| formula | symmetry | method | shear modulus [GPa] | Young's modulus [GPa] |
|---|---|---|---|---|
| YCoW2O8 | P1, triclinic | r²SCAN+U | 46 | 124 |
| Na2NiO2 | Cmc21 | r²SCAN+U | 32 | 84 |
| cesium monoantimonide | P212121, orthorhombic | r²SCAN+rVV10 | 5 | 14 |
| HfZr2 | Cmcm, orthorhombic | r²SCAN | 48 | 124 |